{"compound": "Ti2AsTe2", "space_group": "R-3m, no. 166", "method": "DFT (PBEsol)", "logarithmic mean energy of the phonons that couple [meV]": 18.2, "product of λ and the phonons' mean square energy [meV²]": 156}